Simulation summary

NaAlS2 (Pbca) / r2SCAN+rVV10 / energy of formation: -1.4 eV/atom
Zr7Se12 (P-31m) / DFT (r2SCAN) / width of the hyperbolic range of photon energy: 0.15 eV / chroma C*: 9 / lightness L*: 67 / redness a*: -8 / yellowness b*: 4 / least plasma energy over polarisations: 0.86 eV
(100)-oriented MgSiTeO6 surface (P42nm) / DFT (r2SCAN) / surface energy: 1.2 J/m2
NaBaP (P-62m), element: Ba / r2SCAN+rVV10, harmonic / root-mean-square displacement of Ba along one axis at 298 K by r2SCAN with dispersion forces: 0.108 Å